Computed values

With PBE0-D3(BJ) on r2SCAN+rVV10 geometries, we obtain for one N2 molecule in a-MgAl2O4 (remark: not checked against measurements; a learned potential made the glass; in some cells the gas is partly an ion, which semilocal DFT favours) a solution energy E_sol at the lowest-energy site (gas-phase reference, negative = bound, median over 5 simulation cells) of 1.02 eV.

Calculations on one He atom in a-La2O3 with rev-vdW-DF2 on r2SCAN+rVV10 geometries (remark: not checked against measurements; a learned potential made the glass; in some cells counted from a lower form of the glass, or a structure isn't fully relaxed) yield a solution energy E_sol at the lowest-energy site (gas-phase reference, negative = bound, median over 5 simulation cells) of 0.15 eV.